formula  symmetry  system  theory  remark  energy relative to the P-3m1 order with 18% unlike pairs [meV/atom]
trigonal RuCrMo$_{2}$N$_{4}$  P3m1, No. 156  P3m1 ordering, 9% unlike pairs  optB86b-vdW  doubtful: it includes the strain energy of another functional's geometry  68.89